monoclinic Ca2V3O8 in C2/m; LDA; magnetization M 0.2 Bohr magnetons per atom